Co₂CuSnGe [Pmma]
functional: r²SCAN+rVV10
net magnetic moment: 0.22 μB per atom

SrBe2N2 [I4/mcm], start: r²SCAN
functional: GW (G0W0@r²SCAN)
computed band gap: 3.57 eV

La₅Si₄ [P4₁2₁2], (103) slab
functional: r2SCAN meta-GGA
work function: 2.80 eV

LaScCu₄ [P6/mmm]
functional: r2SCAN meta-GGA
formation energy: -0.21 eV per atom

zinc-blende gallium monoarsenide
functional: G0W0@r²SCAN
computed band gap by G0W0: 1.47 eV
observed: band gap 1.4 eV (300 K)

Na₂HgSnTe₄ [I4̄], (010) slab
functional: r²SCAN+rVV10
remark: may be polar
surface energy: 0.33 J/m²

TbB [Cmcm]
functional: r²SCAN+rVV10
remark: 4f moments left out
net magnetic moment: 0.00 μB per atom

NdBi (neodymium monobismuthide) [Fm3̄m]
functional: r²SCAN+rVV10
bulk modulus: 57 GPa

CdZrBr₆ [P3̄1c]
functional: r²SCAN+rVV10
net magnetic moment: 0.00 μB per atom

Ag₄HgGe₂S₇ [Cc]
functional: HSE06 hybrid DFT
computed least direct gap: 1.68 eV

CdPbSbP [Cc]
functional: r²SCAN+rVV10
formation energy: 0.06 eV per atom

Zn4MnTe4S [I-4]
functional: r²SCAN+rVV10
elongation of the equilibrium shape: 1.03
flatness of the equilibrium shape: 1
share of the equilibrium shape on its main form of face: 64 %
mean surface energy of the equilibrium shape: 0.48 J/m²
formation energy of a 5 nm particle: -0.486 eV per atom
sphericity of the equilibrium shape: 0.91